* SrAs2SeS3 (P1): TM mixing energy relative to SrAs$_{2}$S$_{4}$ and SrAs$_{2}$Se$_{4}$ in the P1 structure 1.314 meV/atom